DFT results

Q: What does harmonic transition-state theory on r2SCAN+rVV10//rev-vdW-DF2 give for the reaction SiFCH3* → SiCH3* + F* on Si-terminated tetragonal MoSi2(112) (remark: the same calculation in rev-vdW-DF2 missed its lab check on barriers)?
A: The log₁₀ of the forward rate constant k<sub>f</sub> (s⁻¹) at 200 °C is 4.2, the log₁₀ of the forward rate constant k<sub>f</sub> (s⁻¹) at 300 °C is 5.7 and the log₁₀ of the forward rate constant k<sub>f</sub> (s⁻¹) at 400 °C is 6.7.

Task: estimate the PBE0-D3(BJ)//ωB97X-D3(BJ) result for the gas-phase dissociation Ru(dmbd)(CO)2 → Ru(dmbd)(CO) + CO (dmbd: 2,3-dimethylbutadiene) (remark: not checked against measurements).
Answer: ΔE<sub>diss</sub>(0 K) 1.99 eV

Task: estimate the RPBE on rescaled r2SCAN geometries result for a free-standing 0.21 nm thick (001) film of TiSi<sub>2</sub> in Fddd (with a the shortest axis and c the longest, 1 atomic layer) (remark: this method missed its lab check on elements' work functions).
Answer: Φ 4.00 eV

Task: estimate the r²SCAN result for H interstitial in an amorphous Ga-Zn mixed oxide (Ga:Zn = 2:1 by moles of metal) (168-atom sample no. 8, Fermi level at the conduction band minimum, against ½H2) (remark: a learned potential made the glass; not checked against measurements).
Answer: lowest defect formation energy over all sites, charge state +1 -0.48 eV and formation energy at the most stable site in charge state -1 (hydride only at charge -1) 0.14 eV

Q: What does rev-vdW-DF2 give for CH<sub>2</sub>CCHC(CH<sub>2</sub>)OH adsorbed on the ScSi (010) face terminated by scandium and silicon (c axis shortest, b axis longest) (remark: this method missed its lab check on binding energies)?
A: The adsorption Gibbs free energy ΔG<sub>ads</sub>(T, p) at T = 200 °C and p = 10 Pa, harmonic approximation is -1.58 eV, the adsorption Gibbs free energy ΔG<sub>ads</sub>(T, p) at T = 300 °C and p = 10 Pa, harmonic approximation is -1.29 eV and the adsorption Gibbs free energy ΔG<sub>ads</sub>(T, p) at T = 400 °C and p = 10 Pa, harmonic approximation is -1.00 eV.

Q: What does r²SCAN give for an In atom (bonded to 6 O; 3.69 Å from the defect) at an O vacancy (charge +2; the missing O was bonded to 1 In, 1 Ga and 1 Zn; nearest metals Zn at 2.0 Å, Ga at 2.5 Å, In at 2.5 Å, Zn at 3.2 Å and Ga at 3.6 Å) in amorphous In-Ga-Zn-O (In:Ga:Zn = 4:2:3) (remark: not checked against measurements; a learned potential made the glass; without the cell's charged background, about 0.2 eV higher per unit of positive charge; with the core hole its sign may differ)?
A: The initial-state chemical shift of the In 1s binding energy from its mean in the defect-free film is 0.39 eV and the initial-state ΔBE(In 1s) vs. the same atom without the defect is 0.13 eV.

Task: estimate the DD-PBE0 result for (O<sub>2</sub>)_i in low-density a-InGaZnO<sub>4</sub> (ρ = 5.24 g cm⁻³) (at a site beside a void where it rests at charge 0 as a triplet O2 molecule, with O bonded to no metal, and O bonded to no metal) (remark: a learned potential made the glass; not checked against measurements, and a related check on crystals missed; one site in one model; includes a lasting rearrangement of the glass).
Answer: (0/2−) transition level below the conduction band 0.86 eV, (0/−) acceptor level below the conduction band 1.05 eV and (−/2−) double acceptor level below the conduction band 0.67 eV

Q: What does PBEsol ΔSCF on HSE06 geometries give for a Si atom (bonded to 1 H at 1.49 Å, 1 O at 1.63 Å and 2 Si at 2.29 to 2.32 Å; bonded to the added H; 2.3 Å into the Si from the interface) at an O vacancy with added H (charge 0; spin moment 1 μB; 1.1 Å into the Si from the interface) in a stack of SiO<sub>2</sub>/Si(001) (model 2) (remark: atoms' shifts narrowly missed their lab check; one small model of the interface; the mean of any spin-split line; the passivant doesn't stay bonded at the defect; the frozen core made Si's shifts 12% too large in test molecules)?
A: The change in the same atom's Si 2p binding energy on introducing the defect is -0.31 eV.

Q: What does PBE0-D3(BJ)//ωB97X-D3(BJ) give for the gas-phase dissociative ionization e⁻ + Sb(NMe2)2 → Sb(NMe2)⁺ + NMe2 + 2 e⁻ (remark: not checked against measurements)?
A: The 0 K thermochemical threshold energy is 8.84 eV.

Q: What does rev-vdW-DF2 give for the reaction 31 Ni(tmeda)Cl2(g) + 6 Si2Cl6(g) + 49 H2(g) → Ni31Si12(s) + 31 tmeda(g) + 98 HCl(g) (tmeda: tetramethylethylenediamine) (remark: this method missed its lab check, putting depositions too far uphill)?
A: The ΔE<sub>el</sub> for the reaction is 25.35 eV, the free energy of reaction, ΔG<sub>r</sub>, at 200 °C and a partial pressure of 1 bar for each gas is -14.51 eV, the free energy of reaction, ΔG<sub>r</sub>, at 300 °C and a partial pressure of 1 bar for each gas is -22.14 eV and the free energy of reaction, ΔG<sub>r</sub>, at 400 °C and a partial pressure of 1 bar for each gas is -29.69 eV.

Task: estimate the ωB97M-V//r2SCAN+rVV10 result for the reaction HfCl2* + F* + SiCl4(g) → HfCl3* + SiFCl3(g) at a top Hf atom (originally bonded to 6 F) on non-crystalline HfOF<sub>2</sub> (1.39 nm² cell) (remark: not checked against measurements; one site of one small amorphous model).
Answer: reaction energy of the ligand's uptake -0.23 eV

Task: estimate the B3LYP-D4/C-PCM result for the first transition state in the aqueous cleavage of the Ge-Ge bond of Ge(OH)3-GeH3 (a cluster model of germanium) by F⁻ (3 further explicit waters, etchant at 1 mol/L, associative path; at this point: Ge-F forms).
Answer: d(Ge–Ge) for the bond to the leaving group 2.427 Å, absolute value of the imaginary frequency 58 cm^-1, forming Ge–F bond distance 2.451 Å and angle between the forming bond and the leaving-group bond 78 °

Q: What does PBEsol (partly with r2SCAN force constants) + T-matrix and Boltzmann transport give for Zr at the Al position in corundum (Al<sub>2</sub>O<sub>3</sub>) (charge +1, no free-carrier scattering, 1e20 defects/cm³, averaged over directions) (remark: the same calculation in r2SCAN missed its lab check on dopants that give free carriers; the defect's scattering is probably a little low)?
A: The k<sub>L</sub> (T = 200 K) is 43.1 W m⁻¹ K⁻¹, the k<sub>L</sub> (T = 400 K) is 20.0 W m⁻¹ K⁻¹ and the k<sub>L</sub> (T = 600 K) is 13.7 W m⁻¹ K⁻¹.

Task: estimate the DD-r2SCAN result for interstitial Y in diamond cubic Si in Fd-3m (net spin 0 μB at charge +3 and 1 μB at charge +2).
Answer: (3+/2+) triple donor level above the valence band 0.21 eV and (3+/2+) triple donor level below the conduction band 0.94 eV

Task: estimate the RPBE result for the Al vacancy on La-terminated C15 Al2La(331) (ideal cut, lowest-energy termination) (remark: not checked against measurements; this ideal face wouldn't be stable in equilibrium).
Answer: effective formation energy for the stoichiometric composition of the bulk at 300 °C, relative to that bulk 0.44 eV

Q: What does r²SCAN give for an O atom (bonded to 2 In and 2 Zn; 2.04 Å from the defect) at an O vacancy holding one H (charge -1; as H on metal; the missing O was bonded to 2 In and 2 Zn; nearest metals In at 1.7 Å, Zn at 1.9 Å, Zn at 2.0 Å, Zn at 2.6 Å and Zn at 3.3 Å) in amorphous In-Ga-Zn-O (In:Ga:Zn = 1:1:2) (remark: not checked against measurements; a learned potential made the glass; it may ionize in a larger cell; metals trap two of the electrons, and in HSE06 such forms are almost never as stable as charge +1; includes a lasting rearrangement of the glass; without the cell's charged background, about 0.2 eV higher per unit of positive charge; with the core hole its sign may differ)?
A: The initial-state chemical shift of the O 1s binding energy from its mean in the defect-free film is 0.00 eV and the initial-state ΔBE(O 1s) vs. the same atom without the defect is -0.29 eV.

Q: What does RPBE + harmonic transition-state theory on rescaled r2SCAN geometries and vibrations give for C<sub>i</sub> diffusion in IrSi in Pnma (in the fastest direction, along [001]) (remark: not checked against measurements)?
A: The log10 of the diffusion coefficient in m²/s at 100 °C is -24.9, the log10 of the diffusion coefficient in m²/s at 400 °C is -16.4, the log10 of the diffusion coefficient in m²/s at 800 °C is -12.5, the apparent activation energy of the diffusion coefficient at 400 °C is 1.40 eV and the log10 D<sub>0</sub> (D<sub>0</sub> in m²/s, T = 400 °C) is -6.0.

Q: What does scalar-relativistic CCSD(T) give for a single gas-phase pair of neutral Li and Au atoms (lowest electronic state found, spin-unrestricted) (remark: unlike r2SCAN's)?
A: The difference between the numbers of majority- and minority-spin electrons at 0.3 Å is 0.00.

Task: estimate the transition-state theory on r2SCAN+rVV10 result for the reaction pyridine → C5H5N(H)* (in which the surface's O-H bond parts, with what it took from the surface in brackets) on a-Ta<sub>2</sub>O<sub>5</sub> (4.7 OH/nm²) (1.27 nm² cell, gas at 10 Pa) (remark: this method missed its lab check on sticking probabilities; from a constrained structure, not a true saddle; one patch of a glass that a learned potential made; the slab has a lower form; with estimated vibrations).
Answer: Arrhenius activation energy of the reaction from the adsorbed state at 250 °C 0.29 eV, log10 A (s⁻¹), reaction from the adsorbed state, 250 °C 12.4, log10 of the rate constant from the adsorbed state in s⁻¹ at 250 °C 9.6 and base-10 logarithm of the per-site forward rate in s⁻¹ at 250 °C, assuming no reverse reaction 4.4

Task: estimate the GGA-PBEsol result for a (001) superlattice of rutile TiO2 and SnO2 (2 and 1 cation planes in turn, stress-free, space group P21/c, the ideal rutile cell's axes a ≤ b, single domain at 0 K and fixed strain) (remark: the same calculation in r2SCAN+rVV10 missed its lab check; the rutile cell can't hold a distortion that may lower it; undoped rutile TiO2 comes out much too soft).
Answer: average static permittivity ⟨ε<sub>s</sub>⟩ 52.3, static dielectric constant along the stacking direction 47.4, static dielectric constant ε<sub>0</sub> in the a direction 49.8, static relative permittivity along the b axis 59.7 and static permittivity parallel to the c axis 47.4

Task: estimate the optB88-vdW//rev-vdW-DF2 result for HCHO_ads → HCO_ads + H_ads on aluminum-terminated Al<sub>3</sub>Ti(110) (remark: the same calculation in rev-vdW-DF2 missed its lab check).
Answer: barrier height from the adsorbed reactant to the transition state 0.95 eV and transition-state energy referenced to the vapor-phase reactant -0.75 eV

Task: estimate the RPBE ΔSCF on r2SCAN+rVV10 geometries result for an N atom (bonded to 2 C) of intact adsorbed 1,2,4-triazole on clean (100) surface of TiN (coverage 0.86 per nm²) (remark: its lab check passed, but had no case like this; a charge-transfer final state, so the main line may lie higher).
Answer: N 1s core-level binding energy relative to E<sub>F</sub> (calibrated against one experimental peak) 399.67 eV and N 1s core-level shift with respect to the substrate line 2.45 eV

Q: What does GGA-PBEsol give for the band of the O-H stretch of hydrogen-bonded OH bonded to Si (the higher in wavenumber of 2 such; one mode per cell) at the reacting site before the step O-H* + SiMe2(NMe2)2 → O-SiMe(NMe2)2* + CH4 on amorphous SiO<sub>2</sub> with a surface OH density of 4.1 nm⁻² (1.5 nm² cell) (remark: not checked against measurements; one small patch, and a learned potential made the glass)?
A: The surface-normal component of the infrared intensity per cell is 12 km/mol.

Q: What does PBE0-D3(BJ)//ωB97X-D3(BJ) give for the gas-phase DEA reaction IrH2Cl2 + e⁻ → IrHCl2 + H⁻ (remark: not checked against measurements)?
A: The 0 K thermochemical threshold energy is 2.10 eV.

Q: What does HSE06 on r2SCAN geometries give for an O atom (bonded to 1 In and 3 Zn; 3.18 Å from the defect) at interstitial H (charge +1; as a hydroxyl; nearest metals Zn at 2.2 Å, Zn at 2.3 Å, In at 2.7 Å, In at 2.8 Å and Zn at 2.9 Å) in amorphous In-Zn oxide (In:Zn = 1:3) (remark: such values missed their lab check; a learned potential made the glass)?
A: The ¹⁷O quadrupole coupling constant (C_Q) is 1.91 MHz.

Q: What does r²SCAN give for Al<sub>3</sub>Sc(111) / TaN(0001) (WC type, N-terminated) coincidence interface containing interstitial C (one solute atom per 0.87 nm², matched at 1:4 surface cells, rotated by 0°, TaN strained by -1.6% and -1.6%) (remark: this method missed its lab check; an idealized interface, with no sites tried inside the TaN; the conductor would break within itself first; the fracture surfaces are metastable)?
A: The ΔW<sub>sep</sub> per solute atom (Rice-Wang), solute on the Al<sub>3</sub>Sc fracture surface, negative for embrittlement is -0.92 eV and the solute effect on work of separation, ΔW<sub>sep</sub> per unit area, solute on the Al<sub>3</sub>Sc cleavage surface is -0.17 J/m^2.

Q: What does RPBE//rev-vdW-DF2 give for SiOCH(CH<sub>2</sub>N(CH<sub>3</sub>)<sub>2</sub>)(CH<sub>3</sub>) on Ni/Si-terminated NiSi(111) (remark: the same calculation in rev-vdW-DF2 missed its lab check)?
A: The E<sub>form</sub> relative to CH<sub>4</sub>, NH<sub>3</sub>, H<sub>2</sub>O, SiH<sub>4</sub> and H<sub>2</sub> gases is 4.60 eV.

Task: estimate the r2SCAN+rVV10 result for ZnMe2 adsorbed on bare Rh(111) (coverage 1.01 per nm², reacted: split into ZnCH3 (on Rh) and CH3 (on Rh), 1 Zn-C bond opened) (remark: this method missed its lab check).
Answer: reactive adsorption energy from the gas (negative if exothermic) -2.28 eV

Q: What does rev-vdW-DF2 give for the reaction Ir(MeCp)(chd)* → Ir(cyclo[CH2CHCHCHCHCH])(MeCp)* + H* on Ir(111) precovered with 5.6 NH per nm² (1.61 nm² cell, chd: 1,3-cyclohexadiene) (remark: this method missed its lab check on clean surfaces' barriers; the layer has a lower arrangement that the search missed; the search may have missed a lower arrangement of the layer)?
A: The barrier height from the adsorbed reactant to the transition state is 1.21 eV and the transition-state energy referenced to the vapor-phase reactant is 0.23 eV.

Task: estimate the DFT-LDA result for RP Ca<sub>4</sub>Zr<sub>3</sub>O<sub>10</sub> (stress-free, space group P21/c, the ideal Ruddlesden-Popper cell's axes a ≤ b) (remark: the same calculation in PBEsol on the r2SCAN+rVV10 structure missed its lab check; the Ruddlesden-Popper cell can't hold tilts that may lower it).
Answer: a-axis high-frequency permittivity ε<sub>∞</sub> 4.48, ε<sub>∞</sub> along b 4.48 and ε<sub>∞</sub> (E ∥ c) 4.38

Q: What does DD-r2SCAN give for Cu at the B position in cubic BN (in its lowest form at each charge) (remark: not checked against measurements)?
A: The elastic dipole P at charge -2, Fermi level at the valence band maximum, with P<sub>ij</sub> = P δ<sub>ij</sub> (positive for expansion of the host) is 26.2 eV.

Q: What does ωB97M-V/SMD//B3LYP-D4 give for the aqueous cleavage of the Si-N bond of SiH2(NH2)-NHSiH3 (a cluster model of hydrogen-rich nitride or polysilazane) by H3PO4 (3 further explicit waters, etchant at 1 mol/L, associative path) (remark: this method missed its lab check)?
A: The ΔE<sub>el</sub>(separated reactants → reactant complex) is -69.3 kJ mol⁻¹, the electronic energy of the first transition state (Si-O bond formation) relative to the separated reactants is -66.1 kJ mol⁻¹, the electronic energy of INT1 (adduct) relative to the isolated reactants is -110.6 kJ mol⁻¹, the relative electronic energy of TS2 (2 H transfers, separated reactants as zero) is -69.1 kJ mol⁻¹, the electronic energy of the second intermediate (adduct) relative to the isolated reactants is -120.7 kJ mol⁻¹ and the E<sub>el</sub>(product complex) − E<sub>el</sub>(separated reactants) is -140.4 kJ mol⁻¹.